We ran DFT-HSE06 on tetragonal Ta2Ti (space group No. 139) and found that its D(E) averaged from about 0.2 eV below to about 0.2 eV above EF is 1.403 states/eV per atom and its mean carrier speed at the Fermi energy is 4.429 10⁵ m/s. When trigonal Ti6N2O (space group No. 162) is calculated with DFT-HSE06, the D(E) averaged from about 0.2 eV below to about 0.2 eV above EF is 0.417 states/eV per atom. We ran r²SCAN+SOC on orthorhombic Ba2PtAu (space group No. 38) (under 6 GPa) and found that its D(E) averaged from about 0.2 eV below to about 0.2 eV above EF is 0.546 states/eV per atom and its mean carrier speed at the Fermi energy is 5.179 10⁵ m/s. When rhombohedral In4PSb3 (space group No. 160) (at the lattice parameters of Ga4PSb3) is calculated with DFT (LDA), the D(E) averaged from about 0.2 eV below to about 0.2 eV above EF is 0.038 states/eV per atom. We ran DFT-PBEsol on Ti2MnVPt4 (space group Cmmm) (remark: doubtful) and found that its D(E) averaged from about 0.2 eV below to about 0.2 eV above EF is 0.858 states/eV per atom, its near-EF spin polarization is -16.79 %, its Voigt–Reuss–Hill shear modulus is 114.8 GPa, its E_VRH is 293.8 GPa, its largest local magnetic moment (spin contribution) is 3.129 Bohr magnetons and its Poisson's ratio from the Hill-averaged bulk and shear moduli is 0.280. When rhombohedral Al5N2P2Sb (space group No. 160) (uniaxially strained by +2.25% along [11-20]) is calculated with DFT (LDA), the D(E) averaged from about 0.2 eV below to about 0.2 eV above EF is 0.195 states/eV per atom. We ran vdW-DF3-opt2 on tetragonal CaLaS2 (space group No. 123) and found that its D(E) averaged from about 0.2 eV below to about 0.2 eV above EF is 0.305 states/eV per atom and its mean carrier speed at the Fermi energy is 7.390 10⁵ m/s. When tetragonal TiMoRu3Ni3 (space group No. 99) is calculated with HSEsol+SOC, the D(E) averaged from about 0.2 eV below to about 0.2 eV above EF is 0.527 states/eV per atom. We ran DFT-HSE06 on Ga3C (space group R-3m) and found that its D(E) averaged from about 0.2 eV below to about 0.2 eV above EF is 0.259 states/eV per atom and its mean carrier speed at the Fermi energy is 9.308 10⁵ m/s. We ran HISS on rhombohedral Mo2N (space group No. 166) and found that its D(E) averaged from about 0.2 eV below to about 0.2 eV above EF is 0.390 states/eV per atom and its mean carrier speed at the Fermi energy is 4.912 10⁵ m/s. When Cu6BSn2 (space group Fm-3m) is calculated with GAM (remark: doubtful), the D(E) averaged from about 0.2 eV below to about 0.2 eV above EF is 0.349 states/eV per atom. We ran r²SCAN+rVV10 on rhombohedral PdNi2Ge4 (space group No. 166) ((0001) plane strained biaxially by +4.5%, remaining dimensions unchanged) and found that its D(E) averaged from about 0.2 eV below to about 0.2 eV above EF is 0.354 states/eV per atom, its energy relative to the unstrained structure is 54.85 meV/atom and its average in-plane normal stress (+ tensile, − compressive) is 11.56 GPa. We ran DFT-HSE06 on hexagonal Au3Ag2In (space group No. 187) (sheared by +0.75% between the [11-20] and [0001] axes) and found that its D(E) averaged from about 0.2 eV below to about 0.2 eV above EF is 0.225 states/eV per atom, its energy relative to the unstrained structure is 0.046 meV/atom and its τ_shear is 0.129 GPa. We ran DFT-r2SCAN on tetragonal Pd5Pt (space group No. 123) and found that its D(E) averaged from about 0.2 eV below to about 0.2 eV above EF is 2.006 states/eV per atom. We ran mBEEF on Mg3Zr4Al (space group P4/mmm) and found that its D(E) averaged from about 0.2 eV below to about 0.2 eV above EF is 0.661 states/eV per atom. When monoclinic Ta2VGeSi5 (space group No. 5) is calculated with rVV10, the D(E) averaged from about 0.2 eV below to about 0.2 eV above EF is 0.415 states/eV per atom. When trigonal Mg2Y2LuIn (space group No. 164) (+1.5% (0001) biaxial strain) is calculated with rev-vdW-DF2, the D(E) averaged from about 0.2 eV below to about 0.2 eV above EF is 0.846 states/eV per atom. When trigonal Si3C (space group No. 164) (uniaxially strained by +3% along [11-20]) is calculated with DFT-PBEsol, the D(E) averaged from about 0.2 eV below to about 0.2 eV above EF is 0.198 states/eV per atom, the energy relative to the unstrained structure is 5.308 meV/atom and the σ_uniaxial (tensile > 0) is 4.027 GPa. We ran optB86b-vdW on tetragonal Zr2ZnGe (space group No. 123) and found that its D(E) averaged from about 0.2 eV below to about 0.2 eV above EF is 0.860 states/eV per atom and its mean carrier speed at the Fermi energy is 3.581 10⁵ m/s. When tetragonal HfTiAu2 (space group No. 99) (under 5 GPa) is calculated with DFT-r2SCAN, the D(E) averaged from about 0.2 eV below to about 0.2 eV above EF is 0.474 states/eV per atom and the mean carrier speed at the Fermi energy is 4.692 10⁵ m/s. We ran HISS+SOC on tetragonal AuPd2Sn (space group No. 119) and found that its D(E) averaged from about 0.2 eV below to about 0.2 eV above EF is 0.304 states/eV per atom and its mean carrier speed at the Fermi energy is 9.886 10⁵ m/s. When rhombohedral Ti3Mo3SnGe (space group No. 146) is calculated with optB88-vdW, the D(E) averaged from about 0.2 eV below to about 0.2 eV above EF is 1.079 states/eV per atom. We ran SCAN on cubic NiSnSb (space group No. 216) and found that its D(E) averaged from about 0.2 eV below to about 0.2 eV above EF is 0.566 states/eV per atom and its mean carrier speed at the Fermi energy is 7.190 10⁵ m/s. We ran DFT-HSE06 on rhombohedral V2MoN3 (space group No. 155) and found that its D(E) averaged from about 0.2 eV below to about 0.2 eV above EF is 0.285 states/eV per atom, its Voigt–Reuss–Hill shear modulus is 287.4 GPa, its E_VRH is 692.1 GPa, its C11 is 746.0 GPa, its C12 is 188.6 GPa and its C13 is 172.1 GPa.